Simulation summary

MS-PBEl predicts that intermetallic Cu$_{3}$Pb [Pmmn] has a calculated band gap E$_{g}$ of 0.00 eV.